Simulation summary

HgIn2S4 (Fd-3m) by Pollmann-Büttner model on r2SCAN, with the ions' screening -> binding energy of the direct exciton including lattice screening 0.004 eV, direct exciton radius including ionic screening 97.9 Å